At the DD-PBE0 + transition-state theory with r2SCAN prefactors level, amorphous indium zinc oxide (In:Zn = 1:5 in atomic ratio) with interstitial hydrogen (averaged over sites) (remark: a learned potential made the glass; not checked against measurements) shows a common logarithm of the proton jump frequency in s⁻¹ from one O to another over the lowest barrier, charge state +1, at 100 °C of 5.2, a common logarithm of the proton jump frequency in s⁻¹ from one O to another over the lowest barrier, charge state +1, at 250 °C of 7.4 and a common logarithm of the proton jump frequency in s⁻¹ from one O to another over the lowest barrier, charge state +1, at 400 °C of 8.7.
At the HISS + transition-state theory with r2SCAN prefactors level, H_O in low-density a-InGaZnO4 (4.75 g/cm³) (averaged over sites) (remark: a learned potential made the glass; not checked against measurements) shows a log10 rate constant (s⁻¹) at 100 °C for M–H → M′–H transfer over the lowest barrier, q = +1 of -9.3, a log10 rate constant (s⁻¹) at 250 °C for M–H → M′–H transfer over the lowest barrier, q = +1 of -2.6 and a log10 rate constant (s⁻¹) at 400 °C for M–H → M′–H transfer over the lowest barrier, q = +1 of 1.1.
At the HISS + transition-state theory with r2SCAN prefactors level, hydrogen interstitial (H_i) in a-In-Ga-Zn-O with In:Ga:Zn = 1:3:6 (averaged over sites) (remark: a learned potential made the glass; not checked against measurements) shows a common logarithm of the proton jump frequency in s⁻¹ from one O to another over the lowest barrier, charge state +1, at 100 °C of 3.4, a common logarithm of the proton jump frequency in s⁻¹ from one O to another over the lowest barrier, charge state +1, at 250 °C of 6.2 and a common logarithm of the proton jump frequency in s⁻¹ from one O to another over the lowest barrier, charge state +1, at 400 °C of 7.8.
According to HSE06 (relaxed in HSE06) + transition-state theory with r2SCAN prefactors, an O vacancy holding two H in amorphous In-Zn oxide (In:Zn = 1:2) (mean over sites) (remark: a learned potential made the glass; not checked against measurements; a larger cell would probably lower r2SCAN's barrier at some sites) has a log₁₀(k/s⁻¹), 2 M–H → H2 via the lowest barrier, charge state 0, 100 °C of -2.2, a log₁₀(k/s⁻¹), 2 M–H → H2 via the lowest barrier, charge state 0, 250 °C of 2.2 and a log₁₀(k/s⁻¹), 2 M–H → H2 via the lowest barrier, charge state 0, 400 °C of 4.7.
According to DD-PBE0 + transition-state theory with r2SCAN prefactors, an interstitial H2 molecule in amorphous In-Ga-Zn oxide (In:Ga:Zn = 1:1:4) (mean over sites beside voids) (remark: a learned potential made the glass; not checked against measurements) has a log₁₀(k/s⁻¹) of the lowest-barrier H2 migration hop at 100 °C, q = 0 of 0.0, a log₁₀(k/s⁻¹) of the lowest-barrier H2 migration hop at 250 °C, q = 0 of 3.5 and a log₁₀(k/s⁻¹) of the lowest-barrier H2 migration hop at 400 °C, q = 0 of 5.4.
At the r2SCAN + transition-state theory level, an O vacancy in amorphous In-Zn oxide (In:Zn = 1:1) (mean over sites) (remark: a learned potential made the glass; not checked against measurements) shows a log10 of the vacancy hop rate (s⁻¹), lowest-barrier hop, charge state +2, 100 °C of 5.2, a log10 of the vacancy hop rate (s⁻¹), lowest-barrier hop, charge state +2, 250 °C of 7.4 and a log10 of the vacancy hop rate (s⁻¹), lowest-barrier hop, charge state +2, 400 °C of 8.7.
According to DD-PBE0 + transition-state theory with r2SCAN prefactors, interstitial H2 in amorphous In-Ga-O (In:Ga = 1:1) (averaged over void-adjacent sites) (remark: a learned potential made the glass; not checked against measurements) has a log₁₀(k/s⁻¹) of the lowest-barrier H2 migration hop at 100 °C, q = 0 of -0.6, a log₁₀(k/s⁻¹) of the lowest-barrier H2 migration hop at 250 °C, q = 0 of 3.1 and a log₁₀(k/s⁻¹) of the lowest-barrier H2 migration hop at 400 °C, q = 0 of 5.1.
At the r2SCAN + transition-state theory level, an intact H2 molecule in the interstitial space of amorphous In–Ga–Zn oxide (In/Ga/Zn = 2/1/3) (averaged over void-adjacent sites) (remark: a learned potential made the glass; not checked against measurements) shows a log₁₀(k/s⁻¹) of the lowest-barrier H2 migration hop at 100 °C, q = 0 of -1.8, a log₁₀(k/s⁻¹) of the lowest-barrier H2 migration hop at 250 °C, q = 0 of 2.2 and a log₁₀(k/s⁻¹) of the lowest-barrier H2 migration hop at 400 °C, q = 0 of 4.5.
At the HSE06 + transition-state theory with r2SCAN prefactors level, an O vacancy holding two H in amorphous Ga-Zn oxide (Ga:Zn = 5:1) (mean over sites) (remark: a learned potential made the glass; not checked against measurements) shows a common logarithm of the lowest-barrier rate per second for one of two metal-bound H moving to form a hydroxyl, the other H staying on metal, q = 0, 100 °C of -5.4, a common logarithm of the lowest-barrier rate per second for one of two metal-bound H moving to form a hydroxyl, the other H staying on metal, q = 0, 250 °C of -0.1 and a common logarithm of the lowest-barrier rate per second for one of two metal-bound H moving to form a hydroxyl, the other H staying on metal, q = 0, 400 °C of 2.9.
According to DD-PBE0 + transition-state theory with r2SCAN prefactors, two H sitting in one O vacancy of amorphous Ga-Zn oxide having Ga:Zn = 1:2 (averaged over sites) (remark: a learned potential made the glass; not checked against measurements) has a log10 rate constant (s⁻¹) at 100 °C for M–H → M′–H transfer over the lowest barrier, q = 0 of 4.7, a log10 rate constant (s⁻¹) at 250 °C for M–H → M′–H transfer over the lowest barrier, q = 0 of 7.1 and a log10 rate constant (s⁻¹) at 400 °C for M–H → M′–H transfer over the lowest barrier, q = 0 of 8.5.
At the HSE06 + transition-state theory with r2SCAN prefactors level, single hydrogen atom at an oxygen vacancy site in amorphous In-Ga-Zn oxide, cation ratio In:Ga:Zn = 2:1:2 (averaged over sites) (remark: a learned potential made the glass; not checked against measurements; in r2SCAN it would probably ionise first at some sites) shows a log10 hopping rate [s⁻¹], metal-bound H to OH, lowest-E_a hop, charge state +1, 100 °C of -2.8, a log10 hopping rate [s⁻¹], metal-bound H to OH, lowest-E_a hop, charge state +1, 250 °C of 1.7 and a log10 hopping rate [s⁻¹], metal-bound H to OH, lowest-E_a hop, charge state +1, 400 °C of 4.3.
At the DD-PBE0 + transition-state theory with r2SCAN prefactors level, an O vacancy holding one H in amorphous Ga-Zn oxide (Ga:Zn = 2:1) (mean over sites) (remark: a learned potential made the glass; not checked against measurements) shows a log10 hopping rate [s⁻¹], metal-bound H to OH, lowest-E_a hop, charge state +1, 100 °C of -5.2, a log10 hopping rate [s⁻¹], metal-bound H to OH, lowest-E_a hop, charge state +1, 250 °C of 0.0 and a log10 hopping rate [s⁻¹], metal-bound H to OH, lowest-E_a hop, charge state +1, 400 °C of 3.0.
According to DD-PBE0 + transition-state theory with r2SCAN prefactors, V_O in a-In-Ga-Zn-O (In:Ga:Zn = 3:1:1) (averaged over sites) (remark: a learned potential made the glass; not checked against measurements; only 15 of 32 sites gave a value; in r2SCAN it would probably ionise first at most sites; a larger cell would probably lower r2SCAN's barrier at most sites) has a log10 of the vacancy hop rate (s⁻¹), lowest-barrier hop, charge state 0, 100 °C of -9.9, a log10 of the vacancy hop rate (s⁻¹), lowest-barrier hop, charge state 0, 250 °C of -3.1 and a log10 of the vacancy hop rate (s⁻¹), lowest-barrier hop, charge state 0, 400 °C of 0.6.
At the HISS + transition-state theory with r2SCAN prefactors level, an O vacancy that has trapped two H in amorphous In–Ga–Zn oxide of composition In:Ga:Zn = 1:1:2 (averaged over sites) (remark: a learned potential made the glass; not checked against measurements; in r2SCAN it would probably ionise first at some sites) shows a log10 rate constant (s⁻¹) at 100 °C for M–H → M′–H transfer over the lowest barrier, q = 0 of -0.3, a log10 rate constant (s⁻¹) at 250 °C for M–H → M′–H transfer over the lowest barrier, q = 0 of 3.6 and a log10 rate constant (s⁻¹) at 400 °C for M–H → M′–H transfer over the lowest barrier, q = 0 of 5.8.
At the DD-PBE0 + transition-state theory with r2SCAN prefactors level, V_O in a-In-Ga-Zn-O (In:Ga:Zn = 1:3:2) (averaged over sites) (remark: a learned potential made the glass; not checked against measurements) shows a log10 of the vacancy hop rate (s⁻¹), lowest-barrier hop, charge state +2, 100 °C of 4.1, a log10 of the vacancy hop rate (s⁻¹), lowest-barrier hop, charge state +2, 250 °C of 6.6 and a log10 of the vacancy hop rate (s⁻¹), lowest-barrier hop, charge state +2, 400 °C of 8.0.
According to HISS + transition-state theory with r2SCAN prefactors, a single H trapped at an O vacancy in amorphous In–Ga–O with an In:Ga cation ratio of 3:1 (averaged over sites) (remark: a learned potential made the glass; not checked against measurements; in r2SCAN it would probably ionise first at some sites) has a log10 rate constant (s⁻¹) at 100 °C for M–H → M′–H transfer over the lowest barrier, q = +1 of -9.3, a log10 rate constant (s⁻¹) at 250 °C for M–H → M′–H transfer over the lowest barrier, q = +1 of -2.9 and a log10 rate constant (s⁻¹) at 400 °C for M–H → M′–H transfer over the lowest barrier, q = +1 of 0.7.
At the DD-PBE0 + transition-state theory with r2SCAN prefactors level, V_O in a-In-Ga-Zn-O (In:Ga:Zn = 3:2:1) (averaged over sites) (remark: a learned potential made the glass; not checked against measurements) shows a log10 of the vacancy hop rate (s⁻¹), lowest-barrier hop, charge state +2, 100 °C of 4.3, a log10 of the vacancy hop rate (s⁻¹), lowest-barrier hop, charge state +2, 250 °C of 6.7 and a log10 of the vacancy hop rate (s⁻¹), lowest-barrier hop, charge state +2, 400 °C of 8.1.
At the r2SCAN + transition-state theory level, single hydrogen atom at an oxygen vacancy site in amorphous In-Ga-Zn oxide, cation ratio In:Ga:Zn = 1:4:1 (averaged over sites) (remark: a learned potential made the glass; not checked against measurements) shows a log10 hopping rate [s⁻¹], metal-bound H to OH, lowest-E_a hop, charge state +1, 100 °C of -3.0, a log10 hopping rate [s⁻¹], metal-bound H to OH, lowest-E_a hop, charge state +1, 250 °C of 1.5 and a log10 hopping rate [s⁻¹], metal-bound H to OH, lowest-E_a hop, charge state +1, 400 °C of 4.1.
According to DD-PBE0 + transition-state theory with r2SCAN prefactors, an O vacancy in amorphous Ga-Zn oxide (Ga:Zn = 1:1) (mean over sites) (remark: a learned potential made the glass; not checked against measurements; in r2SCAN it would probably ionise first at most sites; a larger cell would probably lower r2SCAN's barrier at some sites) has a log10 of the vacancy hop rate (s⁻¹), lowest-barrier hop, charge state 0, 100 °C of -11.7, a log10 of the vacancy hop rate (s⁻¹), lowest-barrier hop, charge state 0, 250 °C of -4.5 and a log10 of the vacancy hop rate (s⁻¹), lowest-barrier hop, charge state 0, 400 °C of -0.4.
According to HSE06 (relaxed in HSE06) + transition-state theory with r2SCAN prefactors, an O vacancy that has trapped two H in amorphous In–Ga–Zn oxide of composition In:Ga:Zn = 2:3:1 (averaged over sites) (remark: a learned potential made the glass; not checked against measurements) has a common logarithm of the lowest-barrier rate per second for one of two metal-bound H moving to form a hydroxyl, the other H staying on metal, q = 0, 100 °C of -4.7, a common logarithm of the lowest-barrier rate per second for one of two metal-bound H moving to form a hydroxyl, the other H staying on metal, q = 0, 250 °C of 0.4 and a common logarithm of the lowest-barrier rate per second for one of two metal-bound H moving to form a hydroxyl, the other H staying on metal, q = 0, 400 °C of 3.3.
According to HSE06 + transition-state theory with r2SCAN prefactors, an O vacancy holding one H in amorphous In-Ga-Zn oxide (In:Ga:Zn = 5:1:6) (mean over sites) (remark: a learned potential made the glass; not checked against measurements; in r2SCAN it would probably ionise first at some sites) has a log10 hopping rate [s⁻¹], metal-bound H to OH, lowest-E_a hop, charge state +1, 100 °C of -1.0, a log10 hopping rate [s⁻¹], metal-bound H to OH, lowest-E_a hop, charge state +1, 250 °C of 3.0 and a log10 hopping rate [s⁻¹], metal-bound H to OH, lowest-E_a hop, charge state +1, 400 °C of 5.3.
At the HISS + transition-state theory with r2SCAN prefactors level, single hydrogen atom at an oxygen vacancy site in amorphous In-Ga-Zn oxide, cation ratio In:Ga:Zn = 4:1:1 (averaged over sites) (remark: a learned potential made the glass; not checked against measurements; in r2SCAN it would probably ionise first at some sites) shows a log10 hopping rate [s⁻¹], metal-bound H to OH, lowest-E_a hop, charge state +1, 100 °C of -5.3, a log10 hopping rate [s⁻¹], metal-bound H to OH, lowest-E_a hop, charge state +1, 250 °C of -0.1 and a log10 hopping rate [s⁻¹], metal-bound H to OH, lowest-E_a hop, charge state +1, 400 °C of 2.9.
At the HISS + transition-state theory with r2SCAN prefactors level, O vacancy in amorphous Ga–Zn–O with a cation ratio Ga:Zn of 1:5 (averaged over sites) (remark: a learned potential made the glass; not checked against measurements; in r2SCAN it would probably ionise first at most sites; a larger cell would probably lower r2SCAN's barrier at most sites) shows a log10 of the vacancy hop rate (s⁻¹), lowest-barrier hop, charge state 0, 100 °C of -12.6, a log10 of the vacancy hop rate (s⁻¹), lowest-barrier hop, charge state 0, 250 °C of -5.0 and a log10 of the vacancy hop rate (s⁻¹), lowest-barrier hop, charge state 0, 400 °C of -0.8.
At the HISS + transition-state theory with r2SCAN prefactors level, a single H trapped at an O vacancy in amorphous In–Zn–O with an In:Zn cation ratio of 2:1 (averaged over sites) (remark: a learned potential made the glass; not checked against measurements; in r2SCAN it would probably ionise first at some sites) shows a log10 rate constant (s⁻¹) at 100 °C for M–H → M′–H transfer over the lowest barrier, q = +1 of -4.2, a log10 rate constant (s⁻¹) at 250 °C for M–H → M′–H transfer over the lowest barrier, q = +1 of 0.9 and a log10 rate constant (s⁻¹) at 400 °C for M–H → M′–H transfer over the lowest barrier, q = +1 of 3.7.
At the HSE06 (relaxed in HSE06) + transition-state theory with r2SCAN prefactors level, an interstitial H2 molecule in amorphous In-Ga-Zn oxide (In:Ga:Zn = 10:1:1) (mean over sites beside voids) (remark: a learned potential made the glass; not checked against measurements) shows a log10 of the lowest-barrier hop rate per second, H2 → H on metal + hydroxyl, charge 0, 100 °C of 7.2, a log10 of the lowest-barrier hop rate per second, H2 → H on metal + hydroxyl, charge 0, 250 °C of 8.6 and a log10 of the lowest-barrier hop rate per second, H2 → H on metal + hydroxyl, charge 0, 400 °C of 9.3.
According to r2SCAN + transition-state theory, amorphous indium gallium oxide (In:Ga = 2:1 in atomic ratio) with interstitial hydrogen (averaged over sites) (remark: a learned potential made the glass; not checked against measurements; in r2SCAN it would probably ionise first at some sites) has a log10 rate constant (s⁻¹) at 100 °C for M–H → M′–H transfer over the lowest barrier, q = -1 of 2.5, a log10 rate constant (s⁻¹) at 250 °C for M–H → M′–H transfer over the lowest barrier, q = -1 of 5.6 and a log10 rate constant (s⁻¹) at 400 °C for M–H → M′–H transfer over the lowest barrier, q = -1 of 7.1.
At the HSE06 (relaxed in HSE06) + transition-state theory with r2SCAN prefactors level, an O vacancy that has trapped two H in amorphous In–Ga–Zn oxide of composition In:Ga:Zn = 2:1:1 (averaged over sites) (remark: a learned potential made the glass; not checked against measurements) shows a log10 rate constant (s⁻¹) at 100 °C for M–H → M′–H transfer over the lowest barrier, q = 0 of 6.0, a log10 rate constant (s⁻¹) at 250 °C for M–H → M′–H transfer over the lowest barrier, q = 0 of 8.1 and a log10 rate constant (s⁻¹) at 400 °C for M–H → M′–H transfer over the lowest barrier, q = 0 of 9.2.
At the HSE06 (relaxed in HSE06) + transition-state theory with r2SCAN prefactors level, an O vacancy that has trapped two H in amorphous In–Ga–Zn oxide of composition In:Ga:Zn = 1:2:1 (averaged over sites) (remark: a learned potential made the glass; not checked against measurements; a larger cell would probably lower r2SCAN's barrier at some sites) shows a log₁₀(k/s⁻¹), 2 M–H → H2 via the lowest barrier, charge state 0, 100 °C of -3.4, a log₁₀(k/s⁻¹), 2 M–H → H2 via the lowest barrier, charge state 0, 250 °C of 1.3 and a log₁₀(k/s⁻¹), 2 M–H → H2 via the lowest barrier, charge state 0, 400 °C of 3.9.
At the HSE06 + transition-state theory with r2SCAN prefactors level, two H sitting in one O vacancy of amorphous In-Zn oxide having In:Zn = 5:1 (averaged over sites) (remark: a learned potential made the glass; not checked against measurements) shows a log10 rate constant (s⁻¹) at 100 °C for M–H → M′–H transfer over the lowest barrier, q = 0 of 3.7, a log10 rate constant (s⁻¹) at 250 °C for M–H → M′–H transfer over the lowest barrier, q = 0 of 6.4 and a log10 rate constant (s⁻¹) at 400 °C for M–H → M′–H transfer over the lowest barrier, q = 0 of 7.9.
At the HSE06 (relaxed in HSE06) + transition-state theory with r2SCAN prefactors level, V_O in a-In-Ga-Zn-O (In:Ga:Zn = 5:1:3) (averaged over sites) (remark: a learned potential made the glass; not checked against measurements) shows a log10 of the vacancy hop rate (s⁻¹), lowest-barrier hop, charge state +2, 100 °C of 3.5, a log10 of the vacancy hop rate (s⁻¹), lowest-barrier hop, charge state +2, 250 °C of 6.2 and a log10 of the vacancy hop rate (s⁻¹), lowest-barrier hop, charge state +2, 400 °C of 7.7.
According to DD-PBE0 + transition-state theory with r2SCAN prefactors, amorphous indium gallium oxide (In:Ga = 1:5 in atomic ratio) with interstitial hydrogen (averaged over sites) (remark: a learned potential made the glass; not checked against measurements; in r2SCAN it would probably ionise first at some sites) has a log10 rate constant (s⁻¹) at 100 °C for M–H → M′–H transfer over the lowest barrier, q = -1 of 2.2, a log10 rate constant (s⁻¹) at 250 °C for M–H → M′–H transfer over the lowest barrier, q = -1 of 5.3 and a log10 rate constant (s⁻¹) at 400 °C for M–H → M′–H transfer over the lowest barrier, q = -1 of 7.1.
According to r2SCAN + transition-state theory, the molecular H2 interstitial defect in a-In2O3 (averaged over void-adjacent sites) (remark: a learned potential made the glass; not checked against measurements) has a log10 of the lowest-barrier hop rate per second, H2 → H on metal + hydroxyl, charge 0, 100 °C of 8.2, a log10 of the lowest-barrier hop rate per second, H2 → H on metal + hydroxyl, charge 0, 250 °C of 9.3 and a log10 of the lowest-barrier hop rate per second, H2 → H on metal + hydroxyl, charge 0, 400 °C of 9.9.